Computed values

wurtzite-stannite Cu2ZnGeS4 in Pmn21 by HSE06 → formation energy from the elements -0.6 eV/atom
TiNb2Ru4Al in R3m, R3m order with 50% unlike pairs by r2SCAN → theoretical band gap Eg 0.0 eV
Ni5Li2Sn in I4/mmm by r2SCAN (remark: doubtful: it includes the strain energy of another functional's geometry) → formation energy from the elements 0.1 eV/atom
Ni2MoTe6 in No. 12 by HSE06 (remark: not the ground state; doubtful: the cells may differ in a second way, such as a distortion that only some of them made, so their differences needn't come from the stated change) → magnetic moment 0.3 μB/atom
CrCo2Ge in P4/mmm, -1.6% biaxial strain in the (110) plane by r2SCAN → volume 11 Å³/atom
NaBrF6 in No. 166 by r2SCAN → volume 13 Å³/atom
NbTaIr6 in P-6m2 by LAK → volume 15 Å³/atom
CoNi7B4 in No. 38, -1% strain applied along the [001] axis by PBEsol → magnetic moment 0.1 μB/atom
TaNb2Si6 in No. 24, ordered, space group I212121, 67% unlike pairs by PET-MAD-S 1.6 (machine-learned potential) → transverse sound velocity vt of the polycrystalline aggregate 4.581 km s⁻¹, θD from elastic constants 616.2 K
BaYMn4P4 in P4/mmm, at 3 GPa by HSE12s → theoretical band gap Eg 0.0 eV
Hf3Ru4Al in No. 166 by v2-sregTM → average DOS within approximately ±0.2 eV of the Fermi level 0.408 states/eV per atom
PtNiF2 in No. 166 by HSE06 → magnetic moment 0.6 μB/atom
C7H8Te in No. 4 by DD-PBE0 → theoretical direct band gap 4.844 eV
BaSr2O3 in No. 15 by optPBE-vdW (remark: doubtful: it includes the strain energy of another functional's geometry) → ΔE vs. Immm order -0.439 meV atom⁻¹
MnZnGa4O8 in No. 216, ε_biax = -2% in the (111) plane by PBEsol → theoretical band gap Eg 0.5 eV
InSiO3 in No. 162 by r2SCAN → effective mass of electrons 0.35 m₀
barium monoaluminate in No. 182 by PBEsol → effective mass of electrons 0.43 m₀
MgAl2B6 in P6/mmm by r2SCAN → a 5.237 angstrom, c-axis length 3.292 angstrom, ρ 3.040 g/cm^3, average nearest-neighbor distance 1.949 angstrom
SrMoF6 in Fm-3m by WC → formation energy from the elements -3.1 eV/atom
CFC-12 in No. 43 by PET-MAD-S 1.6+D3(BJ) (machine-learned potential) → volume 20 Å³/atom
Sc4ZnCuGa2 in P4/mmm by r2SCAN → ρ 5.091 g/cm^3, average nearest-neighbor distance 2.867 angstrom, a 4.683 angstrom, c-axis length 6.666 angstrom, Cu-site bond length averaged over the 8 nearest neighbours 2.860 angstrom
Ge2Te in No. 63, at the lattice parameters of Si2Te by HSE12s → theoretical band gap Eg 0.0 eV
Mn2Cr3GaS8 in R-3m by PBEsol+DMFT (remark: not the ground state) → largest screened d-shell local moment in the paramagnetic phase 4.366 Bohr magnetons, max. d-shell μ_inst 4.427 Bohr magnetons
Co2Ni3 in No. 12 by r2SCAN → average DOS within approximately ±0.2 eV of the Fermi level 0.964 states/eV per atom, electron spin polarization in an energy window around EF -72.50 %, largest local magnetic moment (spin contribution) 1.925 Bohr magnetons
Mn7Pb in Fm-3m by PET-OMat-S (machine-learned potential) → arithmetic mean of the Voigt and Reuss shear moduli 62.37 GPa, aggregate Young's modulus Y (VRH) 164.1 GPa, stiffness matrix element C11 192.4 GPa, stiffness matrix element C12 126.4 GPa, stiffness matrix element C44 95.33 GPa, Poisson's ratio (Voigt–Reuss–Hill average) 0.316
wurtzite magnesium selenide by GW (G0W0@PBE) → theoretical direct band gap 4.142 eV; vs experimental value: MgSe (zinc blende, F-43m): band gap 4.05 eV (300 K)
ScAgTiSe4 in No. 74, at the lattice parameters of ScAgZrSe4 by PBEsol → theoretical band gap Eg 0.0 eV
germanium(IV) sulfide in No. 14 by HSE06+D3 → ρ 2.962 g/cm^3, average nearest-neighbor distance 2.214 angstrom, a 6.407 angstrom, b-axis lattice constant 8.138 angstrom, c-axis length 6.040 angstrom, interaxial angle β in the conventional cell 103.2 degrees; vs experimental value: GeS2 (phase not stated): density 2.9 g/cm³
CaMgIn2Al in No. 119 by optPBE-vdW → formation energy from the elements -0.2 eV/atom
Ti2Nb2Cr6CoNi in No. 10 by SCAN+rVV10 → average DOS within approximately ±0.4 eV of the Fermi level 1.196 states/eV per atom
ZrTi3B2 in P-1 by r²SCAN+D3(BJ)-ATM → volume 14 Å³/atom
CoAlCl6 in No. 12 by rev-vdW-DF2 → volume 21 Å³/atom